First-principles data

Lu2O2Se [P6_3/mmc, #194] was studied in r2SCAN with spin–orbit coupling, where its magnitude of the valence-band spin splitting equals 0.00 meV, its spin-splitting coefficient αVB equals 0.00 eV Å, its spin splitting of the conduction band equals 0.00 meV and its conduction-band spin-splitting constant α equals 0.00 eV Å.
Within r2SCAN with spin–orbit coupling, BiY3K4O8 [R-3m, #166] is found to have a magnitude of the valence-band spin splitting of 0.00 meV, a spin-splitting coefficient αVB of 0.00 eV Å, a spin splitting of the conduction band of 0.00 meV and a conduction-band spin-splitting constant α of 0.00 eV Å.
Within r2SCAN with spin–orbit coupling, C38H22Br2N2O6Zn [P-1, #2] is found to have a magnitude of the valence-band spin splitting of 0.00 meV, a spin-splitting coefficient αVB of 0.00 eV Å, a spin splitting of the conduction band of 0.00 meV and a conduction-band spin-splitting constant α of 0.00 eV Å.
Within r2SCAN with spin–orbit coupling, Be2BaK2H8 [R-3m, #166] is found to have a magnitude of the valence-band spin splitting of 0.00 meV, a spin-splitting coefficient αVB of 0.00 eV Å, a spin splitting of the conduction band of 0.00 meV and a conduction-band spin-splitting constant α of 0.00 eV Å.